Computed values

formula	system	theory	remark	result
Ga-Zn-O in the amorphous phase (Ga:Zn at. ratio 1:2)	O atom (bonded to 1 Ga and 3 Zn at 1.84 to 2.34 Å), defect-free, quenched sample 4	LAK on r2SCAN geometries	such values missed their lab check; a learned potential made the glass	¹⁷O quadrupolar coupling constant C_Q -2.51 MHz
amorphous InGaZnO_x (In/Ga/Zn molar ratio 3/2/1)	O atom (bonded to 3 In and 1 Ga; 3.69 Å from the defect) at interstitial H (charge +1; as a hydroxyl; nearest metals In at 2.4 Å, In at 2.6 Å, Ga at 3.0 Å, In at 3.1 Å and In at 3.3 Å)	LAK on r2SCAN geometries	such values missed their lab check; a learned potential made the glass	¹⁷O quadrupolar coupling constant C_Q 2.27 MHz
amorphous In-Zn oxide (In:Zn = 1:5)	O atom (bonded to 4 Zn; 3.00 Å from the defect) at interstitial H (charge -1; as H on metal; nearest metals Zn at 1.7 Å, Zn at 1.7 Å, Zn at 2.9 Å, Zn at 3.1 Å and Zn at 3.2 Å)	HSE06 on r2SCAN geometries	such values missed their lab check; a learned potential made the glass; usually not the lowest form at this charge	¹⁷O quadrupolar coupling constant C_Q 2.78 MHz
non-crystalline InGaZnO4	O atom (bonded to 1 In, 1 Ga and 1 Zn; 3.58 Å from the defect) at an O vacancy (charge +2; the missing O was bonded to 1 In, 1 Ga and 2 Zn; nearest metals Zn at 1.9 Å, Ga at 2.0 Å, Zn at 2.4 Å, In at 2.5 Å and Ga at 3.2 Å)	r2SCAN	such values missed their lab check; a learned potential made the glass	¹⁷O quadrupolar coupling constant C_Q 5.18 MHz; electric field gradient asymmetry parameter 0.56
In-Ga-O in the amorphous phase (In:Ga at. ratio 1:5)	O atom (bonded to 1 In and 2 Ga; 3.04 Å from the defect) at an O vacancy (charge 0; the missing O was bonded to 1 In and 2 Ga; nearest metals Ga at 1.4 Å, In at 1.7 Å, Ga at 2.6 Å, Ga at 3.5 Å and Ga at 3.5 Å)	r2SCAN	such values missed their lab check; a learned potential made the glass; includes a lasting rearrangement of the glass	¹⁷O quadrupolar coupling constant C_Q 4.65 MHz; electric field gradient asymmetry parameter 0.42
amorphous In-Ga oxide (In:Ga = 2:1)	O atom (bonded to 1 In and 2 Ga; to 2 In and 2 Ga without the defect; 2.53 Å from the defect) at interstitial H (charge -1; as H on metal; nearest metals In at 1.7 Å, In at 2.7 Å, In at 2.9 Å, In at 3.3 Å and In at 3.4 Å)	HSE06 on r2SCAN geometries	such values missed their lab check; a learned potential made the glass; usually not the lowest form at this charge; includes a lasting rearrangement of the glass	¹⁷O quadrupolar coupling constant C_Q 6.59 MHz
non-crystalline Ga2O3	O atom (bonded to 3 Ga; 2.73 Å from the defect) at an O vacancy (charge 0; the missing O was bonded to 3 Ga; nearest metals Ga at 1.4 Å, Ga at 1.5 Å, Ga at 2.3 Å, Ga at 3.3 Å and Ga at 3.3 Å)	LAK on r2SCAN geometries	such values missed their lab check; a learned potential made the glass	¹⁷O quadrupolar coupling constant C_Q 6.03 MHz
amorphous InGaZnO_x (In/Ga/Zn molar ratio 3/1/2)	O atom (bonded to 1 In, 1 Ga and 1 Zn; 3.35 Å from the defect) at interstitial H (charge +1; as a hydroxyl; nearest metals In at 2.5 Å, Ga at 2.5 Å, In at 2.6 Å, In at 2.7 Å and Zn at 2.8 Å)	r2SCAN	such values missed their lab check; a learned potential made the glass	¹⁷O quadrupolar coupling constant C_Q 4.67 MHz; electric field gradient asymmetry parameter 0.46
In-Zn-O in the amorphous phase (In:Zn at. ratio 2:1)	O atom (bonded to 4 Zn; 3.66 Å from the defect) at interstitial H (charge +1; as a hydroxyl; nearest metals In at 2.6 Å, In at 2.7 Å, In at 3.0 Å, In at 3.1 Å and In at 3.1 Å)	HSE06 on r2SCAN geometries	such values missed their lab check; a learned potential made the glass; includes a lasting rearrangement of the glass	¹⁷O quadrupolar coupling constant C_Q 1.89 MHz
amorphous InGaZnO_x (In/Ga/Zn molar ratio 2/1/3)	O atom (bonded to 2 Ga and 1 Zn; 3.74 Å from the defect) at an O vacancy (charge +2; the missing O was bonded to 2 In and 2 Zn; nearest metals In at 2.4 Å, In at 2.4 Å, Zn at 2.6 Å, Zn at 3.4 Å and Zn at 3.5 Å)	r2SCAN	such values missed their lab check; a learned potential made the glass	¹⁷O quadrupolar coupling constant C_Q -4.18 MHz; electric field gradient asymmetry parameter 0.75
In-Zn-O in the amorphous phase (In:Zn at. ratio 1:1)	O atom (bonded to 2 In and 2 Zn; 3.70 Å from the defect) at interstitial H (charge -1; as a hydroxyl; nearest metals Zn at 2.3 Å, In at 2.5 Å, Zn at 2.5 Å, Zn at 2.7 Å and In at 3.0 Å)	LAK on r2SCAN geometries	such values missed their lab check; a learned potential made the glass; it may ionize in a larger cell; metals trap two of the electrons, and in HSE06 such forms are almost never as stable as charge +1; includes a lasting rearrangement of the glass	¹⁷O quadrupolar coupling constant C_Q 2.26 MHz
Ga-Zn-O in the amorphous phase (Ga:Zn at. ratio 1:5)	O atom (bonded to 2 Ga and 1 Zn; 2.77 Å from the defect) (the lower in coupling of 2 such) at an O vacancy holding two H (charge 0; as two H on metals; the missing O was bonded to 1 Ga and 3 Zn; nearest metals Zn at 1.6 Å, Ga at 2.0 Å, Zn at 2.2 Å, Zn at 2.3 Å and Ga at 3.3 Å)	HSE06 on r2SCAN geometries	such values missed their lab check; a learned potential made the glass	¹⁷O quadrupolar coupling constant C_Q 5.19 MHz
amorphous InGaZnO_x (In/Ga/Zn molar ratio 1/2/1)	O atom (bonded to 1 In, 1 Ga and 1 Zn; 3.17 Å from the defect) at interstitial H (charge -1; as a hydroxyl; nearest metals Zn at 2.2 Å, Ga at 2.2 Å, In at 2.7 Å, Zn at 2.8 Å and Ga at 3.1 Å)	r2SCAN	such values missed their lab check; a learned potential made the glass; metals trap two of the electrons, and in HSE06 such forms are almost never as stable as charge +1	¹⁷O quadrupolar coupling constant C_Q 5.35 MHz; electric field gradient asymmetry parameter 0.42
Ga-Zn-O in the amorphous phase (Ga:Zn at. ratio 5:1)	O atom (bonded to 3 Ga; 3.36 Å from the defect) at interstitial H (charge -1; as a hydroxyl; nearest metals Ga at 2.4 Å, Ga at 2.6 Å, Zn at 2.7 Å, Ga at 3.0 Å and Ga at 3.2 Å)	HSE06 on r2SCAN geometries	such values missed their lab check; a learned potential made the glass; metals trap two of the electrons; includes a lasting rearrangement of the glass	¹⁷O quadrupolar coupling constant C_Q 5.20 MHz
amorphous InGaZnO_x (In/Ga/Zn molar ratio 2/3/1)	O atom (bonded to 2 Ga and 1 Zn; 3.60 Å from the defect) at interstitial H (charge -1; as H on metal; nearest metals Ga at 1.5 Å, Ga at 2.5 Å, Ga at 2.7 Å, In at 2.9 Å and In at 3.2 Å)	LAK on r2SCAN geometries	such values missed their lab check; a learned potential made the glass; usually not the lowest form at this charge	¹⁷O quadrupolar coupling constant C_Q 4.28 MHz
amorphous InGaZnO_x (In/Ga/Zn molar ratio 5/1/6)	O atom (bonded to 1 In, 1 Ga and 1 Zn; 2.98 Å from the defect) at an O vacancy (charge +2; the missing O was bonded to 2 In and 2 Zn; nearest metals Zn at 2.2 Å, In at 2.2 Å, Zn at 2.6 Å, In at 2.6 Å and Ga at 3.3 Å)	LAK on r2SCAN geometries	such values missed their lab check; a learned potential made the glass	¹⁷O quadrupolar coupling constant C_Q 4.69 MHz